DFT results

r²SCAN gives Mg2AlTi9N12 [P2/m, #10] a ratio of the second-greatest to the greatest of the three principal plasma energies of 0.72, a share of sunlight that a flat surface absorbs of 43 %, a transmittance of daylight through a film 10 nm thick of 71 %, a plasmonic quality −ε1/ε2 at 633 nm of 0.78, a reflectance at 633 nm of 51 % and a contrast of the reflectance between polarisations at 633 nm of 26 points.
r2SCAN, for the best-conducting or the mean polarisation predicts that CaAuSn [F-43m, #216] (remark: above a zero of ε1 at 1.62 eV that is too damped to count) has an energy of the lowest plasmon for the best-conducting or the mean polarisation of 3.64 eV.
r²SCAN predicts that the (170) surface of Ta5W4B2 [Cmmm] has a work function of 4.65 eV.
strained cells' stresses (r2SCAN) predicts that YGeSbTe4 [Pnma, #62] (temperature: 900, bands: hse06, carriers: holes, doping: 19) has a longitudinal modulus, as AMSET was given it of 34 GPa.